Calculated properties

| Crystal | Space group | Method | Energy of formation [eV/atom] |
|---|---|---|---|
| Fe$_2$CoNi | #123 | MACE-MPA-0 (machine-learned potential) | 0.01 |